Simulation summary

1. NaAl$_2$S$_3$I (Cm): GGA-PBEsol volume 26.2 Å³/atom
2. WTiMoS$_6$ (P3m1): HSE06+D3(BJ) volume 17.0 Å³/atom
3. CrCo$_4$Ga$_3$ (P4/mmm): PET-OMat-S (machine-learned potential) volume 11.9 Å³/atom
4. ordered ZnSe$_{0.5}$Te$_{0.5}$ (Pmmn): OFR2 volume 20.5 Å³/atom
5. Mn2Co4AlGe (P4/mmm), -1.5% uniaxial strain along [001]: GGA-PBEsol volume 11.3 Å³/atom
6. Y$_2$Ge$_2$Te$_7$ (C2/m): GGA-PBEsol volume 34.0 Å³/atom
7. Zr$_4$HfAlN$_6$ (C2/m), +0.5% biaxial strain in the (001) plane: HSE06 volume 12.9 Å³/atom
8. Ni$_3$AuSn$_2$Sb (Cm), +1% biaxial strain in the (001) plane: MACE-MPA-0 (machine-learned potential) volume 18.0 Å³/atom
9. Sc$_2$C (P$\bar{3}$m1): HSE06 volume 18.0 Å³/atom
10. Mg2ZrTaN4 (Cmmm): GGA-PBEsol volume 10.6 Å³/atom
11. NOIF$_4$ (I4cm), at 1 GPa: r2SCAN+D3(BJ) volume 14.9 Å³/atom
12. ordered In$_{0.75}$Ga$_{0.25}$Bi (R$\bar{3}$m): r²SCAN volume 29.5 Å³/atom
13. TaPd$_2$Ni (I4/mmm): GGA-PBEsol volume 14.0 Å³/atom
14. Ir$_4$CoAl$_5$ (P4/mmm): SevenNet-0 (machine-learned potential) volume 13.3 Å³/atom
15. Na4C4P3N (Pmm2): r²SCAN volume 20.1 Å³/atom
16. Ta2VMn3 (P63/mmc): MACE-MPA-0 (machine-learned potential) volume 13.6 Å³/atom
17. TiPt$_2$SSe$_5$ (P3m1), +3% biaxial strain in the (0001) plane: rev-vdW-DF2 volume 21.3 Å³/atom
18. Pb$_2$CdSnTe$_4$ (R3m): HSE06 volume 32.2 Å³/atom
19. Ni$_2$CuZn (Fm$\bar{3}$m): LDA volume 10.8 Å³/atom
20. CsRbCd$_2$SbAs (P4mm): PET-OMAD-S (machine-learned potential) volume 31.9 Å³/atom
21. Zr$_2$Ru$_3$PdSi$_2$Ge (Amm2): HSE06 volume 15.3 Å³/atom
22. NiAu$_5$ (P2/m): EAM (force field) volume 16.1 Å³/atom
23. LaRuSi$_2$ (Cmcm): GGA-PBEsol volume 18.9 Å³/atom
24. BeSe$_2$ (Pnnm), at 2 GPa: HSE06 volume 17.1 Å³/atom